First-principles data

With r²SCAN+rVV10, we obtain for a surface C atom (bonded to 3 Si; level with the surface's top heavy atom; one of 8 alike) of bare 4H-SiC(11-20) a shortest bond length C-Si of 1.76 Å and a longest bond length C-Si of 1.86 Å.